First-principles data

[r2SCAN ΔSCF on HSE06 geometries] HfO2/nitrided SiO2/Si(001), O atom (bonded to 2 Si at 1.65 to 1.71 Å with an angle of 142°; 2.9 Å from the defect's centre; 1.2 Å into the amorphous SiO2 from the Si/SiO2 interface at the channel's upper face) at a Si dangling bond (backed by three Si) (charge 0; spin moment 1 μB; 1.1 Å into the Si from the Si/SiO2 interface at the channel's upper face) in a stack (remark: atoms' shifts narrowly missed their lab check; one small model of the interface; the mean of any spin-split line): E_B(O 1s) − mean E_B(O 1s, interior of defect-free a-SiO2 on the upper channel face) = -0.71 eV
[PBEsol on HSE06 geometries] SiO2 on Si(110) (model 2), mean line of the regular O atoms inside the amorphous SiO2 in a stack (remark: one small model of the interface): σ(ΔE_B) over atoms for O 1s (initial state) = 0.17 eV
[LDA] Bi/F co-substituted anatase TiO2 with 1 Bi on the Ti sublattice and 1 F on the O sublattice per 8 f.u., energetically most favorable arrangement found, no external stress, Cm space group, axes of the anatase parent cell with a ≤ b (remark: not checked against measurements; functionals give different space groups; includes local shifts around the defects): mean polar displacement Δ_Ti along a = 0.023 Å, polar displacement parallel to b averaged over titanium sites = 0.000 Å, avg. Ti polar shift ∥ c = 0.067 Å
[RPBE] substitutional B on Si sites at the (114)[1-10] symmetric tilt grain boundary of C11b-WSi2, solute concentration at the boundary of 1 atom/0.82 nm² (remark: not checked against measurements): Rice-Wang change in work of separation per solute atom, solute left in its as-cleaved position (negative if embrittling) = 0.47 eV